Simulation summary

| Compound | Space group | Method | Result |
|---|---|---|---|
| TaCrSi | Pnma | DFT-r2SCAN | largest local spin moment inside an integration sphere 2.24 μB; energy change from the most favourable altermagnetic order to the most favourable competing order -237 meV per magnetic atom |
| CuCr2PaO8 | I-4m2, No. 119 | r2SCAN+U | largest local spin moment inside an integration sphere 1.44 μB |
| Ti8WBi2 | C2/m, No. 12 | DFT-r2SCAN | largest local spin moment inside an integration sphere 0.87 μB |
| Ni9ZnAs2 | I4/mmm, No. 139 | DFT-r2SCAN | largest local spin moment inside an integration sphere 0.76 μB |
| CaMnIrP2 | I-4m2, No. 119 | DFT-r2SCAN | largest local spin moment inside an integration sphere 3.24 μB |
| Zr2Co3CuAl2 | P3m1, No. 156 | DFT-r2SCAN | largest local spin moment inside an integration sphere 1.39 μB |
| Ta2VMn | P4/mmm, No. 123 | DFT-r2SCAN | largest local spin moment inside an integration sphere 0.91 μB |
| In2NbCl6 | P21/c | r2SCAN+rVV10 | largest local spin moment inside an integration sphere 0.61 μB; energy change from the most favourable altermagnetic order to the most favourable competing order -6.1 meV per magnetic atom |
| Y4MnS7 | Cm | DFT-r2SCAN | largest local spin moment inside an integration sphere 4.35 μB |
| UBN | Cmcm, No. 63 | DFT-r2SCAN | largest local spin moment inside an integration sphere 1.51 μB |
| CrPdPt3 | C2/m | DFT-r2SCAN | largest local spin moment inside an integration sphere 2.92 μB |
| TlCrCl3 | Pnma | r2SCAN+U+rVV10 | largest local spin moment inside an integration sphere 3.42 μB; energy change from the most favourable altermagnetic order to the most favourable competing order -6.2 meV per magnetic atom |
| KMnSnCl5 | C2/c, No. 15 | r2SCAN+U+rVV10 | largest local spin moment inside an integration sphere 4.33 μB |
| Co2O(PO4) | C2/c, No. 15 | r2SCAN+U | largest local spin moment inside an integration sphere 2.93 μB; mean spin-splitting energy over the uppermost 1 eV of the occupied bands 0.084 eV; mean spin splitting ⟨ΔEs⟩ of the empty bands (lowest 1 eV) 0.047 eV; energy change from the most favourable altermagnetic order to the most favourable competing order 21 meV per magnetic atom |
| CaNiPdO4 | Imma | r2SCAN+U | largest local spin moment inside an integration sphere 1.69 μB; energy change from the most favourable altermagnetic order to the most favourable competing order -5.3 meV per magnetic atom |
| Mg3MnO4 | Pm-3m, No. 221 | r2SCAN+U | largest local spin moment inside an integration sphere 4.15 μB |
| EuY2Se4 | Pnma, No. 62 | r2SCAN+rVV10 | largest local spin moment inside an integration sphere 6.87 μB; energy change from the most favourable altermagnetic order to the most favourable competing order -0.3 meV per magnetic atom |
| ZnMn2(PO4)2·H2O | P2_1/c, No. 14 | r2SCAN+U | largest local spin moment inside an integration sphere 4.27 μB; energy change from the most favourable altermagnetic order to the most favourable competing order -2.8 meV per magnetic atom |
| Hf3Fe2Ag | P4/mmm | DFT-r2SCAN | largest local spin moment inside an integration sphere 1.46 μB |
| Sc2MnFeSi2C | Cm, No. 8 | DFT-r2SCAN | largest local spin moment inside an integration sphere 1.83 μB |
| TlTcHBr6 | P1 | r2SCAN+rVV10 | largest local spin moment inside an integration sphere 2.11 μB |
| MgCrRh14 | P4/mmm, No. 123 | DFT-r2SCAN | largest local spin moment inside an integration sphere 2.76 μB |
| Ni2Rh9Pt | P4/mmm, No. 123 | DFT-r2SCAN | largest local spin moment inside an integration sphere 1.04 μB |
| Tl3CaMn2Cl9 | P-3m1, No. 164 | r2SCAN+U+rVV10 | largest local spin moment inside an integration sphere 4.43 μB |
| Tl3Mg2NiF9 | P-3m1 | r2SCAN+U | largest local spin moment inside an integration sphere 1.77 μB |
| Mg2FeIrAs2 | P-1, No. 2 | DFT-r2SCAN | largest local spin moment inside an integration sphere 2.77 μB |
| BaCoNbO5 | C2/c, No. 15 | r2SCAN+U | largest local spin moment inside an integration sphere 2.84 μB |
| Sr4Mn3O10 | Cmce, No. 64 | r2SCAN+U | largest local spin moment inside an integration sphere 2.53 μB; mean spin-splitting energy over the uppermost 1 eV of the occupied bands 0.006 eV; mean spin splitting ⟨ΔEs⟩ of the empty bands (lowest 1 eV) 0.003 eV |
| MnSn2TeO8 | Cmmm, No. 65 | r2SCAN+U | largest local spin moment inside an integration sphere 4.08 μB |
| Cu3FeO6 | Cmmm, No. 65 | r2SCAN+U | largest local spin moment inside an integration sphere 3.96 μB |
| LaCmO2Cl2 | P4mm, No. 99 | DFT-r2SCAN | largest local spin moment inside an integration sphere 6.39 μB |
| Ti3PO2 | P-3m1, No. 164 | DFT-r2SCAN | largest local spin moment inside an integration sphere 0.81 μB |